Simulation summary

Task: estimate the harmonic transition-state theory on r2SCAN+rVV10//rev-vdW-DF2 result for the loss of one F atom from adsorbed MoF2 to the Mo(111) surface, leaving MoF* and F* (remark: the same calculation in rev-vdW-DF2 missed its lab check on barriers).
Answer: log10 of the forward rate constant in s⁻¹ at 200 °C 8.9, log10 of the forward rate constant in s⁻¹ at 300 °C 9.6, log10 of the forward rate constant in s⁻¹ at 400 °C 10.1 and log10(k_rev/s⁻¹) at 300 °C, per site at unit coverages 11.1

Q: What does harmonic transition-state theory on rev-vdW-DF2 give for bond cleavage in CH3NH2* yielding CH3NH* + H* on ε-TaN(10-11) terminated by N atoms (remark: this method missed its lab check on barriers)?
A: The log10 of the forward rate constant in s⁻¹ at 200 °C is 5.8, the log10 of the forward rate constant in s⁻¹ at 300 °C is 7.0, the log10 of the forward rate constant in s⁻¹ at 400 °C is 7.9, the log10(k_rev/s⁻¹) at 300 °C, per site at unit coverages is -3.2 and the log10 of the reactive sticking coefficient at 300 °C is 0.0.

Q: What does harmonic transition-state theory on r2SCAN+rVV10//rev-vdW-DF2 give for SiClOH* → OH* + SiCl* on the Si-terminated (10-11) surface of hexagonal MoSi2 (remark: the same calculation in rev-vdW-DF2 missed its lab check on barriers)?
A: The log10 of the forward rate constant in s⁻¹ at 200 °C is 10.4, the log10 of the forward rate constant in s⁻¹ at 300 °C is 10.8, the log10 of the forward rate constant in s⁻¹ at 400 °C is 11.2 and the log10(k_rev/s⁻¹) at 300 °C, per site at unit coverages is 7.9.

Q: What does harmonic transition-state theory on r2SCAN+rVV10//rev-vdW-DF2 give for the reaction RuO(dmpd)* → RuO* + dmpd* on Ru(10-11) (dmpd: 2,4-dimethylpentadienyl) (remark: the same calculation in rev-vdW-DF2 missed its lab check on barriers)?
A: The log10 of the forward rate constant in s⁻¹ at 200 °C is 8.4, the log10 of the forward rate constant in s⁻¹ at 300 °C is 9.2, the log10 of the forward rate constant in s⁻¹ at 400 °C is 9.8 and the log10(k_rev/s⁻¹) at 300 °C, per site at unit coverages is 5.5.